At the PBEsol on r2SCAN geometries level, iron substituting for nitrogen (Fe_N) in TaN (tantalum(III) nitride) in P-6m2 shows a μ(Fe) of 0 μB.
At the HISS level, the N_Si–H complex near the Si(001)/HfO2 interface (at a depth of 1.8 Å in Si, measured from interface 1 between its upper (001) face and HfO2) (remark: one site in one model; includes a wider rearrangement of the stack; its rebonding leaves an atom further out short of a bond; its depth differs with its charge; not checked against measurements) shows an E_b(H) at constant q = -2 (vs. free H atom, E_b > 0 means bound) of 4.46 eV.
At the transition-state theory on RPBE with r2SCAN+rVV10's prefactor level, a lone Rh ad-atom on Pt(100) (remark: the same calculation in r2SCAN+rVV10 missed its lab check on barriers; functionals disagree on its spin) shows a hopping rate per path in the easiest direction at 25 °C of 1.4e-05 s⁻¹, a hopping rate per path in the easiest direction at 100 °C of 0.043 s⁻¹, a hopping rate per path in the easiest direction at 250 °C of 410 s⁻¹ and a hopping rate per path in the easiest direction at 400 °C of 65000 s⁻¹.
At the r2SCAN+rVV10 level, Pca21-phase HfO2 doped with 6.25% Y and 6.25% Gd (cation-site basis) and containing 3.12% compensating O vacancies (O-site basis) (zero stress, one Hf28Y2Gd2O62 SQS supercell, best unconstrained minimum-energy path found for switching 32 f.u.) (remark: not checked against measurements) shows a polarization switching barrier of 37.5 meV per formula unit.
At the rev-vdW-DF2 level, an ordered monolayer of the aminosilane C22H49NSi (O-H* + R-SiMe2(NMe2) → O-SiMe2R* + HNMe2, R = octadecyl) on hydroxylated rutile SnO2(110), with 4.7 terminal OH and 4.7 bridging OH per nm² (surface density 2.33 molecules per nm², 1 in each cell) (remark: sensitive to the slab's thickness) shows a no. of gauche bonds in tails of 0 per cell, an average number of molecule–surface bonds of 1 per molecule and a length of the bond between the molecule's silicon atom and the surface oxygen atom of 1.70 Å.
At the r2SCAN meta-GGA level, an O atom (neighbours Ga at 1.87 Å (which has 4 O), Ga at 1.87 Å (4 O), Ga at 1.92 Å (4 O)) in non-crystalline In–Ga–Zn oxide with [In]:[Ga]:[Zn] = 2:3:1 (sample 8, generated by quenching, no defect introduced) (remark: not checked against measurements; a learned potential made the glass) shows an initial-state O 1s core-level binding energy shift relative to the O average in the defect-free film of 0.55 eV.
At the rev-vdW-DF2 level, a bilayer of GaSe-type Ga2SSe (Se-Ga-Ga-S from the bottom) on GaSe-type Ga2SSe (S-Ga-Ga-Se from the bottom) sliding from AbbA BaaB to AbbA CbbC stacking (bottom-up stacking notation, uppercase anions) (remark: not checked against measurements) shows a lattice parameter fixed to that of the isolated monolayer of 3.693 Å.
According to TASK on r2SCAN geometries, wurtzite CdS, space group P6₃mc (No. 186), doped with Cl at 2.78% of the S sites (5.5×10^20 cm^-3) (ordered doping with neutral centers, lattice parameters constrained to undoped r2SCAN+rVV10 values, excluding spin-orbit coupling) (remark: not checked against measurements) has an electron Fermi energy (E_F − E_c) with the donors replaced by host atoms and their electrons compensated by jellium of 0.829 eV.
At the RPBE on r2SCAN geometries level, the N PKA in BN (boron nitride) in F-43m (single 32.6 eV recoil event, 4 B nearest neighbours, 184-atom supercell at 0 K, initial velocity ~3° from [111] and 68° from the vector to one of those neighbours, aimed to miss the B atom 4.7 Å ahead by 0.2 Å) (remark: not checked against measurements) shows a highest potential energy of any trajectory frame, referenced to the ideal crystal of 24.83 eV.
At the DD-PBE0 on HSE06 geometries level, Mg on Zn's site next to W on In's site in InGaZnO4 in P2/m (Ga and Zn ordered in rows, charge +2, spin 1/2, on the In site with 6 O at a mean 2.19 Å, about C1 symmetry, nucleus: In with 6 O at 2.13 to 2.29 Å, 3.35 Å from the atom with the most spin, mean of 2 alike) (remark: sensitive to the k-mesh; the isotropic part lacks core polarization) shows an isotropic hyperfine coupling constant a_iso for ¹¹⁵In of 367 MHz and an axial hyperfine parameter b for indium-115 (with A∥ = a + 2b) of 5.52 MHz.
According to GGA-PBEsol, Si solute at the hcp Ru (21-31) twin boundary (1.07 solutes per nm² of boundary) (remark: the same calculation in r2SCAN missed its lab check) has a segregation energy at the most stable site, relative to the most stable site in bulk Ru (negative = bound) of -1.16 eV.
At the RPBE//rev-vdW-DF2 level, the reaction CH3CH(CH3)NH2* → CH3CH(CH3)NH* + H* on Co/Si-terminated CoSi2(110) shows a reaction barrier measured from the adsorbed reactant of 1.06 eV and a transition-state energy relative to the gas-phase reactant of 0.50 eV.
At the r2SCAN meta-GGA level, Ta on In's site in zinc-blende InP in F-43m (in its lowest form at each charge) shows a diagonal component of the isotropic elastic dipole tensor, P_11 = P_22 = P_33 (charge state 0, positive for lattice expansion) of -2.0 eV.
At the r2SCAN molecular dynamics level, one impact of a neutral 15 eV Ar atom on pristine MgO(100) (incident along the normal, aimed at a point 0.1 Å from the highest Mg atom, on a line that passes 0.10 Å from Mg at the top and 0.09 Å from O 2.1 Å below the top, slab at 0 K, depths below the host's highest atom, negative above it) (remark: one trajectory, not a mean) shows a projectile–nearest-atom separation at 97 fs of 2.35 Å, a projectile–nearest-atom separation at 115 fs of 2.85 Å, a projectile–nearest-atom separation at 130 fs of 3.36 Å and a projectile–nearest-atom separation at 145 fs of 3.95 Å.
At the r2SCAN-D4//ωB97X-D3(BJ) level, the exchange reaction InF3(g) + Ga(CH3)3(g) → In(CH3)F2(g) + Ga(CH3)2F(g) (remark: not checked against measurements) shows a heat of reaction ΔH at 298 K of -98.5 kJ/mol.
According to rev-vdW-DF2, the Langmuir–Hinshelwood step NH3* + I* → NH2* + HI* on the (110) surface of Mo precovered with 6.2 I per nm² (lateral cell area: 1.12 nm²) (remark: not checked against measurements) has a ΔE_rxn (species adsorbed separately) of 1.55 eV.